Simulation summary

Task: estimate the r²SCAN result for tetragonal InOSe2Y (space group P4/nmm) (remark: doubtful).
Answer: CBM effective mass 0.23 mₑ